First-principles data

## Y4Rh3 [I-43d], (100) surface
r2SCAN results
remark: perhaps lowered by a distortion
surface energy: 1.22 J m-2

## Ca4La6IrPd39Al10(301) surface [Pmm2, orthorhombic]
r2SCAN results
surface energy: 1.50 J m-2

## PtIn(11-20) surface [P63/mmc, hexagonal]
r2SCAN results
surface energy: 1.14 J m-2

## W2Co3Ge [P63/mmc], (10-11) surface, no spin
PBEsol results
surface energy: 3.04 J m-2